CdZn$_{2}$STe$_{2}$ (space group C222) (biaxially strained by -2% in the (001) plane) was studied in HSE12, where its calculated min. direct gap equals 1.054 eV. Within GGA-PBEsol, VMnIrRh (space group Pmmm) (biaxially strained by +4.5% in the (001) plane) (remark: doubtful) is found to have a first-shell Mn bond distance (max.) of 2.731 Å and an ε$_{⊥}$ (normal to the (001) plane) of -4.517 %. Na$_{7}$Ag$_{5}$Sb$_{4}$O$_{16}$ (space group P2) was studied in SevenNet-l3i5 (machine-learned potential), where its formation energy equals -1.26 eV per atom. Within MACE-MPA-0 (machine-learned potential), Li2RuO3 (space group Immm) is found to have a mean atomic volume of 9.1 Å³/atom.